{"formula": "WTaSi4", "sg": "Cmmm", "xc": "DFT (PBEsol)", "formation energy from the elements [eV per atom]": -0.48}
{"formula": "AlGa5P4As2", "sg": "P3m1", "xc": "DFT (PBE)", "remark": "doubtful: it includes the strain energy of another functional's geometry", "formation energy from the elements [eV per atom]": -0.40}
{"formula": "PdRbCsBr3Cl3", "sg": "C2", "xc": "WC", "remark": "doubtful: it includes the strain energy of another functional's geometry", "formation energy from the elements [eV per atom]": -1.20}
{"formula": "VZrTi2Ge2Si6", "sg": "C222", "xc": "DFT (PBE)", "remark": "doubtful: it includes the strain energy of another functional's geometry", "formation energy from the elements [eV per atom]": -0.44}
{"formula": "GeSi3C3Sn", "sg": "Cm", "xc": "DFT-LDA", "remark": "doubtful: it includes the strain energy of another functional's geometry", "formation energy from the elements [eV per atom]": 0.46}
{"formula": "Ti2GeSi3", "sg": "C2", "xc": "DFT (PBEsol)", "formation energy from the elements [eV per atom]": -0.62}
{"formula": "Bi4S3Se3", "sg": "C2/m", "case": "freestanding sheet, 1 monolayer", "xc": "PBE+D3", "remark": "doubtful: it includes the strain energy of another functional's geometry", "formation energy from the elements [eV per atom]": -0.37}
{"formula": "Mo3TiCN", "sg": "Imm2", "xc": "DFT (PBE)", "formation energy from the elements [eV per atom]": -0.44}
{"formula": "Al4GaP5", "sg": "R3m", "xc": "DFT (PBE)", "formation energy from the elements [eV per atom]": -0.59}
{"formula": "V2NbB3", "sg": "I4/mmm", "xc": "r2SCAN meta-GGA", "remark": "doubtful: it includes the strain energy of another functional's geometry", "formation energy from the elements [eV per atom]": -0.47}
{"formula": "SnKCsCl6", "sg": "F-43m", "xc": "PET-OMAD-S (machine-learned potential)", "formation energy from the elements [eV per atom]": -1.54}
{"formula": "scheelite-type VLuO4", "xc": "DFT (PBEsol)", "formation energy from the elements [eV per atom]": -2.97}